Calculated properties

PBE0 predicts that titanium substituting for manganese in olivine MnPO$_{4}$ (12.5% Ti-doped) (remark: not the ground state) has a theoretical gap between filled and empty levels of 0.765 eV, a net spin moment of the cell of 29 μB and a largest spin moment on one atom of 4.025 μB.